Calculated properties

When SnGeBi₂Te₅ [R3m] is calculated with rev-vdW-DF2 (remark: doubtful: the gap is so narrow that the bands may be inverted), the reciprocal of the direction-averaged inverse hole effective mass is 0.266 m_e.
When TiSi₂O₆ [C222] is calculated with PBE, the reciprocal of the direction-averaged inverse hole effective mass is 2.169 m_e.
We ran PBE+D4 on BaInO₂I [Cmcm] (remark: doubtful) and found that its reciprocal of the direction-averaged inverse hole effective mass is 1.267 m_e.
When NaTlSb₂Te₄ [C2/m] is calculated with PBE+D3, the reciprocal of the direction-averaged inverse hole effective mass is 0.154 m_e.